Computed values

Compound	System	Functional	Remark	Result
OH/H-terminated Si(100)-(2×1) (one of each per dimer, all OH on the same side of the dimer row)	Cl atom (bonded to Al; accepting an H bond from O) of intact adsorbed AlMe2Cl, surface coverage 0.85 nm⁻²	PBEsol ΔSCF on r²SCAN+rVV10 geometries	its lab check passed, but had no case like this	BE(Cl 2p3/2) relative to E_vac of the surface prior to adsorption (single-line experimental calibration) 203.17 eV
SiO₂(101) (α-cristobalite, 4.9 single silanols/nm²)	band of the O-H stretch of OH bonded to Hf and Si (one mode per cell) at the reacting site after the step O-HfCl3* + H2O → O-HfCl2(OH)* + HCl (earlier: HfCl4 binds at O-H and loses Cl as HCl), cell area 1.6 nm²	DFT (PBEsol)	the product may have lower forms	mean bond length ⟨r⟩ of the stretching bonds 0.981 Å
gaseous HfCp2(OMe)2⁻	doublet, anion of: bis(cyclopentadienyl)dimethoxohafnium	ωB97X-D3(BJ)	more diffuse functions might bind the anion more; the ion is at best metastable	net Hirshfeld charge on the Hf atom 0.53 e; least positive Hirshfeld charge on one cyclopentadienyl ligand -0.38 e; most positive Hirshfeld charge on one cyclopentadienyl ligand -0.37 e; lowest Hirshfeld group charge among the methoxy ligands -0.40 e; most positive Hirshfeld fragment charge of a methoxo (OCH₃) ligand -0.37 e; Hirshfeld atomic spin population of hafnium 0.45
ligand-transfer intermediate in the gas-phase reaction HfCl₄ + AlI₃ → HfCl₃I + AlClI₂	S = 0, new bonds formed and old bonds not yet broken	ωB97X-D3(BJ)	-	Hf–Cl distance (bond broken in the reaction) 2.61 Å; Hf–Cl Mayer BO (bond cleaved in the reaction) 0.51; Al–I distance (bond broken in the reaction) 2.60 Å; Al–I Mayer BO (bond cleaved in the reaction) 0.69; r(Hf–I) for the bond made in the reaction 2.84 Å; Mayer bond order (MBO) of the Hf–I bond created during the reaction 0.72
gas-phase ion-pair formation e⁻ + Mg(NH2)(NEt2) → Mg(NH2)⁻ + NEt2⁺ (rearranged) + e⁻	-	PBE0-D3(BJ)//ωB97X-D3(BJ)	not checked against measurements	thermodynamic threshold (T = 0 K) 7.01 eV
slab of Si₀.₅Ge₀.₅(100)-(2×1) with each dimer atom's dangling bond saturated by one Cl and a further 6.5 O atoms adsorbed per nm²	reaction 1/2 O2(g) → O(surface), 1.23 nm² surface cell	rev-vdW-DF2//r²SCAN+rVV10	r2SCAN+rVV10 missed its lab check on metals; a rebuilt layer, which a real surface needn't reach; one random arrangement of the alloy	mean energy of reaction for building up this coverage from zero -3.73 eV; incremental reaction energy, averaged from 3.3 per nm² up to this coverage -3.84 eV
hydroxylated hexagonal La2O3(0001), with 10.0 OH per nm²	reaction HfCl4 → HfCl3* + Cl*, 1.20 nm² cell, gas at 10 Pa	transition-state theory on r²SCAN+rVV10	this method missed its lab check on sticking probabilities; includes a rearrangement of the surface; other bonds change too; the slab has a lower form; the surface has many forms, and lower ones may exist	Arrhenius activation energy of the reaction from the adsorbed state at 250 °C 0.71 eV; log₁₀ of the Arrhenius prefactor for the surface reaction starting from the adsorbed state, in s⁻¹, at 250 °C 12.9; log k (base 10, k in s⁻¹) for the surface reaction from the adsorbed state at 250 °C 6.0; log10 of forward reaction events per site per second at 250 °C, disregarding the reverse reaction 4.1
product complex (PC) for the ligand exchange Ga(C₂H₅)₃(g) + SiH₂Cl₂(g) → Ga(C₂H₅)₂Cl(g) + SiH₂ClCH₂CH₃(g)	in the singlet electronic state	PW6B95-D3(BJ)//ωB97X-D3(BJ)	not checked against measurements	ΔH(298 K) relative to separated reactants -112.3 kJ mol⁻¹
CClBr⁻ formation by electron attachment to gas-phase CFClBr with loss of a neutral fluorine atom	-	r²SCAN-D4//ωB97X-D3(BJ)	not checked against measurements	thermodynamic threshold (T = 0 K) 2.46 eV
clean (110) surface of molybdenum	MoO2Cl2 adsorbed on a full inhibitor layer of 1-hexyne (bound by BuCCH → C6H9* + ½ H2; 5.9 per nm²), 1.54 nm² supercell	rev-vdW-DF2//r²SCAN+rVV10	not checked against measurements	energy of molecular adsorption, with negative values meaning bound -0.39 eV
PCl3 adsorbed on bare C54-TiSi2(001)	coverage 0.64 per nm², reacted: split into P (on Si and Ti) and 3 × Cl (on Ti), 3 P-Cl bonds opened	optB88-vdW	not checked against measurements; the thin slab distorts; the surface is metastable, as it has a lower form; other products may be lower	adsorption energy with surface reaction, referenced to the gas-phase molecule (exothermic negative) -7.27 eV
ZnF2 adsorbed on W(110)	-	rev-vdW-DF2	an adsorbate has partly split; some starts fell apart, so it may be short-lived	nearest-neighbour Zn_ads–W_surf distance 2.56 Å; nearest-neighbour F_ads–W_surf distance 2.01 Å; maximum Zn-F bond length within the adsorbate 2.26 Å
disordered RuO₂/Ru(0001) with 3.8 OH nm⁻², a stand-in for ruthenium's native oxide	reaction O-H* + WF6 → O-WF5* + HF, 1.57 nm² supercell, gas pressure 10 Pa	transition-state theory on r²SCAN+rVV10	this method missed its lab check on sticking probabilities; a lower path may exist; one patch of a glass that a learned potential made; with estimated vibrations	log10 of the reactive uptake coefficient at 250 °C -2.8
reaction of the SiO₂ model cluster Si(OSiH₃)₂F-OSiH₃ with OH⁻ and N(CH₃)₄⁺ in water that breaks the Si–O bond	1 M pre-complexed etchant, +3 explicit H2O, associative route	ωB97M-V/SMD//B3LYP-D4	this method missed its lab check	electronic part (gas phase) of the Gibbs activation barrier at 25 °C 43.4 kJ mol⁻¹; implicit solvation term in ΔG‡ (25 °C) 7.1 kJ mol⁻¹; ZPE part of the Gibbs barrier (25 °C) -4.0 kJ mol⁻¹; thermal enthalpy contribution to ΔG‡ at 25 °C -1.2 kJ mol⁻¹; −TΔ‡S (25 °C) 1.2 kJ mol⁻¹
gaseous In(NH2)2⁻	anion of: diamidoindium	ωB97M-V//ωB97X-D3(BJ)	-	spin multiplicity of the ground state 1
NH₂ adsorbate on a hydroxylated monoclinic HfO₂(001) surface with a bridging OH coverage of 7.6 per nm²	associative (non-dissociative) adsorption at 0.95 nm⁻²	r²SCAN+rVV10	-	shortest interfacial N-Hf bond, adsorbate N to substrate Hf 2.30 Å; largest Δr(N–H) upon adsorption -0.008 Å